vanadium(III) nitride (P$\bar{6}$m2, #187), Hf impurity, rich limits from the elemental reference phases or the onset of spontaneous vacancy formation, neglecting secondary compound phases | DFT (r2SCAN) (remark: this method missed its lab check; this route is in doubt) | activation energy for V-vacancy-mediated diffusion at equilibrium under V-rich conditions, referenced to the most stable site: 6.45 eV | equilibrium activation energy Q for diffusion via V vacancies in the N-rich limit, measured from its lowest-energy site: 3.74 eV